Q: What does HSE03+SOC give for FrScO₂ (P6₃/mmc, No. 194)?
A: The calculated band gap is 3.33 eV.

Task: estimate the DFT-HSE06 result for ordered Hf₂In₀.₅Ga₀.₅O (P6̄m2, No. 187).
Answer: calculated band gap 0.00 eV

Task: estimate the HSE12s+SOC result for Zr₂AuCu (Pmm2, No. 25).
Answer: calculated band gap 0.00 eV

Task: estimate the DFT-r2SCAN result for SrCa3Mg6Ga2 (R3m).
Answer: calculated band gap 0.00 eV